Calculated properties

monoclinic BiTeS(010) (C2/m, No. 12), 4.3 Å film; PBEsol+D3 (remark: doubtful: it includes the strain energy of another functional's geometry); surface energy: 0.51 J m⁻²
Sc2HfZr4Ti (P4/mmm); r2SCAN; density of states within about 0.4 eV of the Fermi energy: 1.407 states/eV per atom